DFT results

We ran r2SCAN on Bi4I3Br [Cm] (remark: doubtful: it includes the strain energy of another functional's geometry) and found that its mixing energy relative to BiI and BiBr in the C2/m structure is 2.855 meV atom⁻¹.

When Bi<sub>2</sub>BrI [C2/m] is calculated with PBE+D3+SOC (remark: doubtful: it includes the strain energy of another functional's geometry), the mixing energy relative to BiI and BiBr in the C2/m structure is 1.587 meV atom⁻¹.